{"formula": "bare cubic TaN(100), distorted", "case": "reaction HfCp(NMe2)3 → C11H22HfN3* + H* (by C-H scission, on the surface's metal atoms; HfCp(NMe2)3 = (cyclopentadienyl)tris(dimethylamido)hafnium), simulation cell cross-section 1.54 nm²", "xc": "r2SCAN+rVV10", "remark": "a structure isn't fully relaxed; the ideal slab's distortion is peculiar to this cell", "C–H separation at the saddle point for the bond that breaks [Å]": 1.61, "lower bound on the imaginary frequency along the reaction coordinate at the transition state [cm^-1]": 1045}
{"formula": "bare NiAl(110)", "case": "reaction Hf(MeCp)2Me(OMe) → C14H19HfO* + H* (by C-H scission; Hf(MeCp)2Me(OMe) = methoxo(methyl)bis(methylcyclopentadienyl)hafnium), 0.92 nm² cell", "xc": "r2SCAN+rVV10", "C–H separation at the saddle point for the bond that breaks [Å]": 1.50, "lower bound on the imaginary frequency along the reaction coordinate at the transition state [cm^-1]": 988, "zero-point vibrational energy (ZPVE) correction to the transition-state energy vs separated reactants [eV]": -0.13}
{"formula": "clean C54-TiSi2(001)", "case": "reaction C2H5O* → C2H4O + H* at a full inhibitor layer of ethanol (bound by EtOH → C2H5O* + H*; 5.1 per nm²), simulation cell cross-section 1.57 nm²", "xc": "r2SCAN+rVV10", "remark": "the slab has a lower form", "C–H separation at the saddle point for the bond that breaks [Å]": 1.88, "lower bound on the imaginary frequency along the reaction coordinate at the transition state [cm^-1]": 284}
{"formula": "clean Ru(0001)", "case": "reaction Ir(MeCp)(chd) → C12H14Ir* + H* (by C-H scission; Ir(MeCp)(chd) = (1,3-cyclohexadiene)(methylcyclopentadienyl)iridium), simulation cell cross-section 1.01 nm²", "xc": "r2SCAN+rVV10", "remark": "crowded by its periodic images", "C–H separation at the saddle point for the bond that breaks [Å]": 1.55, "lower bound on the imaginary frequency along the reaction coordinate at the transition state [cm^-1]": 821}
{"formula": "Mo(110), with half a layer of O in threefold hollows (2×1)", "case": "reaction HfCp(NMe2)3 → C11H22HfN3* + H* (by C-H scission, on the surface's metal atoms; HfCp(NMe2)3 = (cyclopentadienyl)tris(dimethylamido)hafnium), 1.12 nm² cell", "xc": "r2SCAN+rVV10", "remark": "other bonds change too", "C–H separation at the saddle point for the bond that breaks [Å]": 1.53, "lower bound on the imaginary frequency along the reaction coordinate at the transition state [cm^-1]": 621}
{"formula": "clean Cu(110)", "case": "reaction Ru(EtCp)2 → C14H17Ru* + H* (by C-H scission; Ru(EtCp)2 = bis(ethylcyclopentadienyl)ruthenium), simulation cell cross-section 1.08 nm²", "xc": "r2SCAN+rVV10", "C–H separation at the saddle point for the bond that breaks [Å]": 1.54, "lower bound on the imaginary frequency along the reaction coordinate at the transition state [cm^-1]": 865, "zero-point vibrational energy (ZPVE) correction to the transition-state energy vs separated reactants [eV]": -0.24}
{"formula": "bare TiN(100)", "case": "reaction Y(MeCp)3 → C18H20Y* + H* (by C-H scission, on the surface's metal atoms; Y(MeCp)3 = tris(methylcyclopentadienyl)yttrium), 1.16 nm² cell", "xc": "r2SCAN+rVV10", "C–H separation at the saddle point for the bond that breaks [Å]": 1.46, "lower bound on the imaginary frequency along the reaction coordinate at the transition state [cm^-1]": 1149, "zero-point vibrational energy (ZPVE) correction to the transition-state energy vs separated reactants [eV]": -0.23}